Computed values

At the a calculation of effective masses (r²SCAN on HSE06's structure, without spin-orbit coupling) level, double perovskite Cs2AgSbCl6 (space group Fm-3m) shows an abs(Ev↑ − Ev↓) of 0.00 eV and a direction-averaged effective mass of electrons or holes, whichever is heavier (r2SCAN) of 0.48 m0.